[r2SCAN+rVV10] B2NP in P-6m2, #187, cell parameters taken from B2NAs (remark: doubtful: the gap is so narrow that the bands may be crossed or inverted): calculated band gap = 0.14 eV
[PBEsol0] ordered AgCl0.5I0.5 in P4mm, #99: calculated band gap = 2.65 eV
[GW (G0W0@PBE)] Mg2HgSeTe2 in P3m1, #156, under biaxial strain of +2.4% in the (0001) plane: calculated band gap = 0.82 eV
[HSE06@PBE] Sn2PbBaO6 in P4/mmm, #123, under an applied pressure of 5 GPa: calculated band gap = 3.26 eV
[HSE06 hybrid DFT] GaInBSb3 in P3m1, #156: calculated band gap = 0.00 eV
[DFT-LDA] Ta3Sn in Pm-3n, +2.4% biaxial strain in the (001) plane, other dimensions held: calculated band gap = 0.00 eV; vs measured: unstrained Ta3Sn (A15, Pm-3n): band gap = 0 eV (a metal, no gap)
[PBE+D3(BJ)] AsScS3, two-dimensional structure: calculated band gap = 1.36 eV
[GGA-PBE] ZrPtS4 in P2/m, +1.6% biaxial strain in the (100) plane: calculated band gap = 0.52 eV
[GGA-PBE] Nb2TaCaO6 in Amm2, #38, under biaxial strain of -4.5% in the (100) plane: calculated band gap = 0.00 eV
[PBE+U] Fe3AsO7 in R3m, #160, non-spin-polarized: calculated band gap = 0.00 eV
[GW (G0W0@PBE)] CuPt-ordered Ga0.5Al0.5As: calculated band gap = 1.49 eV
[GGA-PBE] Ba2SnTiO6 in Fm-3m: calculated band gap = 2.70 eV